{"formula": "m-hafnium oxide", "case": "Cu_Hf, net spin 2 μB at charge -1 and 1 μB at charge -2, in a metastable form at charge -1", "xc": "DD-r²SCAN + one-dimensional multiphonon theory with HSE06 coupling", "remark": "the host also self-traps holes; from an extrapolated curve; near or past the s-wave limit, so it only shows fast capture; such values missed their lab check badly, and real capture can be far faster", "hole capture cross-section σ_p at 300 K via direct multiphonon emission, defect charge q = -2 before capture [cm²]": 1.5e-14}
{"formula": "In-Ga-Zn oxide (amorphous, 10:1:1 metal atomic ratio)", "case": "O atom (bonded to 4 In at 2.10 to 2.36 Å), defect-free, quenched sample 3", "xc": "HSE06 on r²SCAN geometries", "remark": "such values missed their lab check; a learned potential made the glass", "¹⁷O quadrupolar coupling constant C_Q [MHz]": -2.39}
{"formula": "adsorbed Al monomer on clean TaN(100) (cubic, distorted)", "xc": "transition-state theory on rev-vdW-DF2", "remark": "the same calculation in r2SCAN+rVV10 missed its lab check on barriers; a soft, vacancy-free slab, unlike the real crystal", "per-path rate constant for hopping in the direction with the second-lowest barrier at 25 °C [s⁻¹]": 29, "per-path rate constant for hopping in the direction with the second-lowest barrier at 100 °C [s⁻¹]": 5000, "per-path rate constant for hopping in the direction with the second-lowest barrier at 250 °C [s⁻¹]": 1.8e+06, "per-path rate constant for hopping in the direction with the second-lowest barrier at 400 °C [s⁻¹]": 4.6e+07}
{"formula": "(110) surface of tetragonal (P42/nmc) Hf0.5Zr0.5O2", "case": "indexed on the primitive cell, with water at a chemical potential of -1.5 eV from a free molecule's energy at 0 K, lowest termination found", "xc": "r²SCAN+rVV10", "remark": "not checked against measurements", "water coverage [H2O per nm²]": 7.6}
{"formula": "N + Bi system (two neutral atoms in free space)", "case": "lowest electronic state found, relative to the separate atoms", "xc": "scalar-relativistic ωB97M-V", "remark": "not checked against measurements", "interaction energy at a separation of 0.2 Å [eV]": 9176.2, "interaction energy at a separation of 0.25 Å [eV]": 5727.6, "interaction energy at a separation of 0.3 Å [eV]": 3731.0, "interaction energy at a separation of 0.35 Å [eV]": 2526.5, "interaction energy at a separation of 0.4 Å [eV]": 1778.5, "interaction energy at a separation of 0.45 Å [eV]": 1289.0}
{"formula": "gaseous AlH(NEtMe2)", "case": "name: (ethyldimethylamine)hydridoaluminium", "xc": "PBE0-D3(BJ)//ωB97X-D3(BJ)", "remark": "not checked against measurements", "vertical ionization potential [eV]": 6.35, "first adiabatic ionization energy [eV]": 5.98}
{"formula": "zinc oxide", "sg": "P63mc", "case": "(0001) I1 intrinsic stacking fault, with 10×10²⁰ free electrons per cm³", "xc": "r²SCAN", "remark": "not checked against measurements", "planar fault energy [mJ/m²]": 29.8}
{"formula": "a-InGaO (In:Ga = 2:1)", "case": "O atom (bonded to 3 In and 1 Ga at 1.94 to 2.44 Å), defect-free, quenched sample 2", "xc": "LAK on r²SCAN geometries", "remark": "such values missed their lab check; a learned potential made the glass", "¹⁷O quadrupolar coupling constant C_Q [MHz]": 3.44}